1. oxygen vacancy with incorporated nitrogen near the interface between amorphous HfO$_{2}$ and the amorphous In$_{3}$GaZn$_{2}$O$_{8}$ beneath it, d$_{int}$ = 0.5 Å (in a-In$_{3}$GaZn$_{2}$O$_{8}$, from interface #2): HSE06 hybrid DFT (remark: one site in one model; a metastable level; the glass itself may hold the carrier; the defect moves or rebonds away from this site; includes a wider rearrangement of the stack; this method missed its lab check) thermodynamic transition level ε(+5/+4) relative to the valence band maximum of amorphous In$_{3}$GaZn$_{2}$O$_{8}$ 1.87 eV
2. Zn on Al's site near the interface of amorphous Al2O3 on amorphous In3GaZn2O8, 0.3 Å into the amorphous In3GaZn2O8 from interface 1, at a site bonded to 5 O: TASK (remark: one site in one model; a metastable level in HSE06; the glass itself may hold the carrier; the same calculation in HSE06 missed its lab check) thermodynamic transition level ε(0/-1) relative to the valence band maximum of amorphous In$_{3}$GaZn$_{2}$O$_{8}$ 0.06 eV